Calculated properties

1. iPrOH adsorbed on W(110), with half a layer of O in threefold hollows (2×1), coverage 0.88 per nm², intact: r2SCAN+rVV10 closest bonding distance of adsorbate O to surface W 2.21 Å, largest change in C-O bond length on adsorption 0.035 Å, largest change in O-H bond length on adsorption 0.013 Å